{"formula": "chlorinated monoclinic HfO2(-111), with 2.3 terminal Cl and 6.9 bridging Cl per nm²", "case": "tricarbonyl(2,3-dimethylbutadiene)ruthenium adsorbed, 1.31 nm² cell, gas at 10 Pa", "xc": "transition-state theory on rev-vdW-DF2//r2SCAN+rVV10", "remark": "not checked against measurements; includes the strain of a crowded layer", "common logarithm of the fraction of sites occupied by the intact molecule at equilibrium at 250 °C, disregarding reactions": -10.0}